Q: What does r²SCAN give for Si solute at the Σ5(310)[001] STGB in fcc Cu (substituting on the most open Cu site, one solute atom per 0.81 nm²) (remark: this method missed its lab check)?
A: The segregation energy from a substitutional site in bulk Cu (negative if bound) is 0.27 eV.